{"formula": "transition state of the gas-phase protolysis Ir(EtCp)(CO)2 + HI → IrI(CO)2 + EtCpH", "case": "singlet path; EtCpH: 1-ethylcyclopentadiene", "xc": "ωB97X-D3(BJ)", "incipient H–C bond distance [Å]": 1.31, "BO_Mayer(H–C) of the forming bond": 0.53}
{"formula": "Zn(C2H5)2·(CH3)3CNH2 adduct preceding gas-phase protolysis to Zn((CH3)3CNH)(C2H5) and C2H6", "case": "singlet state", "xc": "ωB97X-D3(BJ)", "H–C separation for the bond created by the reaction [Å]": 3.10, "Mayer bond order of the new H–C bond made by the reaction": 0.00}
{"formula": "transition state of the gas-phase protolysis Ni(EtCp)2 + CH3OH → Ni(CH3O)(EtCp) + EtCpH", "case": "triplet path; EtCpH: 1-ethylcyclopentadiene", "xc": "ωB97X-D3(BJ)", "incipient H–C bond distance [Å]": 1.26, "BO_Mayer(H–C) of the forming bond": 0.61}
{"formula": "transition state of the gas-phase protolysis Al(CH3CH(CH3)O)(CH3)2 + CH3OH → Al(CH3CH(CH3)O)(CH3O)(CH3) + CH4", "case": "singlet-state reaction", "xc": "ωB97X-D3(BJ)", "incipient H–C bond distance [Å]": 1.47, "BO_Mayer(H–C) of the forming bond": 0.39}
{"formula": "transition state of the gas-phase protolysis Ni(CH2CHCH2)Cp + HBr → NiCpBr + CH3CHCH2", "case": "singlet-state reaction", "xc": "ωB97X-D3(BJ)", "incipient H–C bond distance [Å]": 1.31, "BO_Mayer(H–C) of the forming bond": 0.49}
{"formula": "the product complex of the gas-phase protolysis MgCp2 + HCl → MgCpCl + CpH", "case": "singlet", "xc": "ωB97X-D3(BJ)", "H–C separation for the bond created by the reaction [Å]": 1.10, "Mayer bond order of the new H–C bond made by the reaction": 0.90}
{"formula": "transition state of the gas-phase protolysis Al(CH3CH(CH3)O)(CH3O)(CH3) + CH3OH → Al(CH3CH(CH3)O)(CH3O)2 + CH4", "case": "singlet-state reaction", "xc": "ωB97X-D3(BJ)", "incipient H–C bond distance [Å]": 1.48, "BO_Mayer(H–C) of the forming bond": 0.39}
{"formula": "reactant complex of the gas-phase protolysis NiCp2 + PH3 → Ni(PH2)Cp + CpH", "case": "triplet spin state", "xc": "ωB97X-D3(BJ)", "H–C separation for the bond created by the reaction [Å]": 3.28, "Mayer bond order of the new H–C bond made by the reaction": 0.00}
{"formula": "the transition state of the gas-phase silylation Rh(MeCp)(chd) + SiH4 → Rh(SiH3)(chd) + MeCpH", "case": "singlet path; MeCpH: 1-methylcyclopentadiene, chd: 1,3-cyclohexadiene", "xc": "ωB97X-D3(BJ)", "incipient H–C bond distance [Å]": 1.61, "BO_Mayer(H–C) of the forming bond": 0.34}
{"formula": "the transition state of the gas-phase protolysis Ru(dmpd)2 + HI → Ru(dmpd)I + Hdmpd", "case": "singlet path, step 1 of 2; Hdmpd: 2,4-dimethyl-1,3-pentadiene, dmpd: 2,4-dimethylpentadienyl", "xc": "ωB97X-D3(BJ)", "H–C separation for the bond created by the reaction [Å]": 1.74, "Mayer bond order of the new H–C bond made by the reaction": 0.17}
{"formula": "gas-phase protolysis TS, AlH(CH3)2 + HN(CH3)2 ⟶ AlH(N(CH3)2)(CH3) + CH4", "case": "singlet-state reaction", "xc": "ωB97X-D3(BJ)", "incipient H–C bond distance [Å]": 1.40, "BO_Mayer(H–C) of the forming bond": 0.48}
{"formula": "gas-phase reaction of dicarbonyl(cyclopentadienyl)ethylruthenium with HBr to form Ru(C2H5)Br(CO)2 and cyclopentadiene", "xc": "ωB97X-D3(BJ)", "H-C bond length in the second product (bond formed by the reaction) [Å]": 1.11, "Mayer bond index for the H-C bond formed in the second product": 0.92}
{"formula": "the transition state of the gas-phase protolysis Rh(EtCp)(CO)2 + HCOOH → Rh(HCOO)(CO)2 + EtCpH", "case": "singlet path; EtCpH: 1-ethylcyclopentadiene", "xc": "ωB97X-D3(BJ)", "incipient H–C bond distance [Å]": 1.45, "BO_Mayer(H–C) of the forming bond": 0.43}
{"formula": "protonolysis channel of the gas-phase Co(CH2CHCH2)(CO)3 + (CH3)3CNH2 reaction leading to Co((CH3)3CNH)(CO)3 + CH3CHCH2", "xc": "ωB97X-D3(BJ)", "H-C bond length in the second product (bond formed by the reaction) [Å]": 1.10, "Mayer bond index for the H-C bond formed in the second product": 0.96}
{"formula": "the transition state of the gas-phase protolysis Sn(CH3)4 + HI → Sn(CH3)3I + CH4", "case": "singlet path", "xc": "ωB97X-D3(BJ)", "incipient H–C bond distance [Å]": 1.43, "BO_Mayer(H–C) of the forming bond": 0.34}
{"formula": "transition state of the gas-phase silylation MoCp2Cl2 + SiH4 → Mo(SiH3)CpCl2 + CpH", "case": "singlet-state reaction", "xc": "ωB97X-D3(BJ)", "incipient H–C bond distance [Å]": 1.43, "BO_Mayer(H–C) of the forming bond": 0.30}